First-principles data

crystal & case & method & remark & result \\
\hline
amorphous SiO2 with 4.1 Si-CH3 per nm² & surface C atom (bonded to 3 H, and to C of the adsorbate; 1.6 Å below the adsorbate-free surface's top heavy atom) beside reacted MeCHO (turned into C3H7O (with CH3 from the slab, on Si)), coverage 0.69 per nm² & PBEsol ΔSCF on r2SCAN+rVV10 geometries & its lab check passed, but had no case like this; one small patch, and a learned potential made the glass; other products may be lower & C 1s binding energy (referenced to the vacuum level of the adsorbate-free surface, calibrated to one measured line) 289.28 eV \\
pristine Mo(110) & C atom (bonded to 3 H and Si; one of 2 alike) of intact adsorbed SiMe2(NMe2)2, surface concentration Γ = 0.89 nm⁻² & RPBE ΔSCF on r2SCAN+rVV10 geometries & its lab check passed, but had no case like this; at best metastable, as a reacted form is lower; the hole is probably overscreened in this small cell & C 1s BE (vs. E$_{F}$, one-point calibration to experiment) 284.70 eV \\
dimerized Si(100) (2×1) fully covered by OH/H pairs, one per dimer, with the OH groups in line along one side of the row & C atom (bonded to 3 H and Al; one of 2 alike) of intact adsorbed AlMe2(OiPr), surface concentration Γ = 0.85 nm⁻² & r2SCAN ΔSCF on r2SCAN+rVV10 geometries & its lab check passed, but had no case like this & C 1s binding energy (referenced to the vacuum level of the adsorbate-free surface, calibrated to one measured line) 287.16 eV \\
bare α-Al2O3(0001) & C atom (bonded to H, N and C; C-N 1.35 Å, C-C 1.40 Å) of intact adsorbed pyrrole, coverage 0.73 per nm² & r2SCAN ΔSCF on r2SCAN+rVV10 geometries & - & C 1s binding energy (referenced to the vacuum level of the adsorbate-free surface, calibrated to one measured line) 290.98 eV \\
hydroxyl-covered monoclinic HfO$_{2}$($\bar{1}$11) with OH densities of 2.3 nm⁻² (terminal) and 2.3 nm⁻² (bridging) & C atom (bonded to 2 C and F) of intact adsorbed hexafluorobutadiene, surface concentration Γ = 0.76 nm⁻² & r2SCAN ΔSCF on r2SCAN+rVV10 geometries & its lab check passed, but had no case like this; a bond of the surface opens & C 1s binding energy (referenced to the vacuum level of the adsorbate-free surface, calibrated to one measured line) 292.24 eV \\
Ru(0001) with a quarter monolayer of atomic oxygen adsorbed at hcp hollows in a (2×2) arrangement & C atom (bonded to H and 2 C; one of 5 alike) of intact adsorbed PhSH, surface concentration Γ = 0.99 nm⁻² & RPBE ΔSCF on r2SCAN+rVV10 geometries & its lab check passed, but had no case like this; at best metastable, as a reacted form is lower & C 1s BE (vs. E$_{F}$, one-point calibration to experiment) 284.35 eV \\
pristine Ir(111) & C atom (bonded to H and 2 C, and to Ir of the surface; C-C 1.44 to 1.45 Å, C-surface Ir 2.34 Å) of intact adsorbed CoCp2, surface concentration Γ = 0.98 nm⁻² & r2SCAN ΔSCF on r2SCAN+rVV10 geometries & its lab check passed, but had no case like this; partly dissociated, with a bond stretched by over 18% & C 1s BE (vs. E$_{F}$, one-point calibration to experiment) 284.24 eV \\
pristine Cu(111) & C atom (bonded to H and 2 C, and to Cu of the surface; one of 4 alike) of intact adsorbed CpH, surface concentration Γ = 1.14 nm⁻² & PBEsol ΔSCF on r2SCAN+rVV10 geometries & its lab check passed, but had no case like this & C 1s BE (vs. E$_{F}$, one-point calibration to experiment) 284.15 eV \\
pristine W(110) & C atom (in C6H5S; bonded to H and 2 C, and to 2 W of the surface) of reacted PhSH (split into C6H5S (on W) and H (on W)), surface concentration Γ = 0.88 nm⁻² & PBEsol ΔSCF on r2SCAN+rVV10 geometries & its lab check passed, but had no case like this; other products may be lower & C 1s BE (vs. E$_{F}$, one-point calibration to experiment) 284.76 eV \\
β-Si3N4(0001) with 6.0 F and 6.0 NH per nm² & C atom (in C2H6Al; bonded to 3 H and Al; one of 2 alike) of reacted AlMe3 (split into C2H6AlF (with F from the slab, with no bond to the surface) and CH3 (on Si)), surface concentration Γ = 0.67 nm⁻² & HSE06 ΔSCF on r2SCAN+rVV10 geometries & its lab check passed, but had no case like this; other products may be lower & C 1s binding energy (referenced to the vacuum level of the adsorbate-free surface, calibrated to one measured line) 289.36 eV \\
bare TiN(100) & C atom (bonded to O and W, and to Ti of the surface) of intact adsorbed W(CO)6, coverage 0.86 per nm² & PBEsol ΔSCF on r2SCAN+rVV10 geometries & its lab check passed, but had no case like this & C 1s BE (vs. E$_{F}$, one-point calibration to experiment) 284.77 eV \\
bare Rh(111) & C atom (in C2H5Ga; bonded to 3 H and C) of reacted GaEt3 (split into C2H5Ga (on Rh) and 2 × C2H5 (on Rh)), coverage 1.01 per nm² & r2SCAN ΔSCF on r2SCAN+rVV10 geometries & its lab check passed, but had no case like this; other products may be lower; the hole is probably overscreened in this small cell; a charge-transfer final state, so the main line may lie higher & C 1s BE (vs. E$_{F}$, one-point calibration to experiment) 284.83 eV \\